Computed values

Formula; Case; Functional; Remark; ¹H isotropic hyperfine coupling constant [MHz]; Smallest-magnitude eigenvalue of the ¹H hyperfine matrix [MHz]; Intermediate-magnitude principal value of the ¹H hyperfine tensor [MHz]; ¹H A-tensor principal value (largest by absolute value) [MHz]
amorphous InGaZnO4 of low density (5.24 g/cm³); "H atom (neighbours Zn at 1.54 Å (which has 3 O), In at 2.31 Å (6 O); nearest O at 2.47 and 2.55 Å) at an O vacancy holding one H (charge 0; as H on metal; the missing O was bonded to 2 In and 1 Zn; nearest metals In at 1.8 Å, In at 1.9 Å, Zn at 2.2 Å, Zn at 2.5 Å and In at 3.5 Å)"; HSE06 on r2SCAN geometries; "not checked against measurements; a learned potential made the glass; this form is never the stable one in HSE06"; 7.1; 6.3; 6.6; 8.5